Calculated properties

We ran DFT (r2SCAN) on rhombohedral cobalt platinum nickel silicide CoPt2NiSi2 (space group No. 160) and found that its N(E) within ~0.4 eV of EF is 0.417 states/eV per atom.

When cubic ordered HgSe0.75S0.25 (space group No. 215) is calculated with PBEsol0, the computed bandgap energy is 0.83 eV.

When the (10-11) surface of rh-indium oxide (9.2 Å thick layer) is calculated with optB88-vdW, the E_vac − E_VBM is 6.95 eV. In experiments on In2O3 (Ia-3), the ionisation energy is 8.15 eV.

When monoclinic silver copper iodide AgCuI2 (space group No. 11) is calculated with HSEsol, the computed bandgap energy is 2.22 eV.

We ran rigid-ion Morse (force field) on MgZn7O8 (space group Fm-3m) and found that its energy of mixing ΔE_mix (reference states: ZnO and MgO, both in space group Fm-3m) is 0.92 meV/atom.

We ran optB86b-vdW on the (010) surface of orthorhombic Zr2CSi (space group No. 26) (15.1 Å thick layer) and found that its vacuum work function is 4.06 eV.

We ran DFT (LDA) on Hf substituting for Zr in ZrTi3Si4 (space group Pm) (1 in 4) and found that its N(E) within ~0.4 eV of EF is 0.381 states/eV per atom.

We ran AM05 on the (010) surface of GaAl2As2P (space group Cm) (4.0 Å film) and found that its electron affinity (EA) is 3.65 eV.

We ran CHGNet 0.3.0+D3(BJ) (machine-learned potential) on cubic ordered CdTe0.75S0.25 (space group No. 215) and found that its Debye temperature ΘD from the average sound velocity is 54.32 K.

We ran DFT (r2SCAN) on a Ta atom occupying a Nb lattice site in orthorhombic calcium bismuth niobium oxide Ca2BiNbO6 (space group No. 38) (1 of 4 replaced) (remark: doubtful) and found that its substitutional energy is -0.47 eV.

When the (010) surface of monoclinic tantalum niobium oxide TaNbO5 (space group No. 8) (7.7 Å thick layer) is calculated with DFT (PBE), the E_vac − E_VBM is 6.44 eV.

We ran LDA (VWN) on θ-tantalum nitride (space group No. 187) and found that its N(E) within ~0.2 eV of EF is 0.038 states/eV per atom.

We ran DFT (LDA) on trigonal titanium tungsten carbide TiWC (space group No. 156) and found that its N(E) within ~0.2 eV of EF is 0.369 states/eV per atom and its mean Fermi speed is 2.157 10⁵ m/s.

When the (11-20) surface of trigonal TlBaSiH (space group No. 156) (9.0 Å thick layer) is calculated with DFT (LDA), the computed bandgap energy is 0.40 eV.

We ran DFT (PBE) on the (010) surface of orthorhombic GaAl2P2As (space group No. 44) (3.9 Å thick layer) and found that its average distance from each atom to its closest neighbor is 2.329 Å, its vertical distance between the film's topmost and bottommost nuclei is 3.186 Å and its shortest interatomic distance d_min is 2.297 Å.

When a neutral native Rb interstitial in monoclinic rubidium lithium calcium selenide RbLi2CaSe4 (space group No. 8) (simulation box of 32 atoms) is calculated with DFT (LDA), the N(E) within ~0.4 eV of EF is 0.101 states/eV per atom.

We ran revTPSS on hexagonal Fe3Mn3SbP2 (space group No. 174) and found that its magnetic moment is 1.46 μ_B/atom.

When the (001) surface of β-sodium thioantimonate (10.7 Å thick layer) is calculated with HSE06@PBE, the electron affinity (EA) is 3.81 eV.

When a (10-10) slab of ZrN (zirconium nitride) (approximately 8 Å thick, with P on the outermost N sites) is calculated with DFT (PBEsol), the N(E) within ~0.2 eV of EF is 0.458 states/eV per atom.

We ran DFT (r2SCAN) on orthorhombic Zn4MgS3O2 (space group No. 44) and found that its volume per atom is 16.3 Å^3/atom.

We ran DFT (PBEsol) on the (11-20) surface of In2GaAlN4 (space group R3m) (5.0 Å film) and found that its surface energy σ is 1.61 J/m².

When Sc2AlB5N8 (space group Cm) is calculated with DFT (PBEsol), the hole effective mass mh* harmonically averaged over directions is 1.393 m₀.

We ran PET-OMAD-S+D3(BJ) (machine-learned potential) on a sheet of BiSbSe2I2 (space group Pmc21) (1 layer) and found that its heat of formation is -0.39 eV per atom.

We ran DFT (PBEsol) on the (11-20) surface of rhombohedral CrTiCN (space group No. 160) (5.9 Å thick layer) (remark: not the ground state) and found that its vacuum work function is 4.05 eV.